Computed values

formula  space group  theory  alloy formation enthalpy from the Immm parent compounds SrPb$_4$Se$_5$ and SrPb$_4$S$_5$ [meV per atom]
SrPb$_4$SeS$_4$  Imm2  GAM  0.009